Calculated properties

| Crystal | Symmetry | System | Method | Result |
|---|---|---|---|---|
| Pd4La2Ge3As | P4mm | neutral vacancy on the La sublattice (next to 4 As, 4 Ge and 8 Pd), supercell size: 30 atoms | optB86b-vdW | density of states N(E) averaged over approximately E_F ± 0.4 eV 0.589 states/eV per atom |
| Ni3RuLa2As4 | C222 | Ga substituting for As (site 2 of 3), substituted fraction x = 1/12 | HISS | density of states N(E) averaged over approximately E_F ± 0.4 eV 0.368 states/eV per atom |
| ordered Zr1.5Ti0.5MoN3 | P-1 | neutral vacancy on the N sublattice (next to 2 Mo, 1 Ti and 3 Zr), supercell size: 36 atoms | PBEsol | density of states N(E) averaged over approximately E_F ± 0.4 eV 0.451 states/eV per atom |
| UScCsSe5 | Cmcm | neutral Sc self-interstitial, supercell size: 32 atoms | PBEsol | density of states N(E) averaged over approximately E_F ± 0.4 eV 0.927 states/eV per atom; spin polarisation near the Fermi level 74.27 %; total spin magnetic moment of the cell 10.67 μ_B; max. atomic spin moment m_s 2.200 μ_B |